PtCo4Mo (#216), +1% isotropic strain within the (001) plane; EAM (force field); energy relative to the unstrained cell: 1.904 meV/atom; mean in-plane stress, positive in tension: 2.389 GPa
CoV5 (#65), +1.5% isotropic strain within the (001) plane; MEAM (force field); energy relative to the unstrained cell: 4.134 meV/atom; mean in-plane stress, positive in tension: 3.286 GPa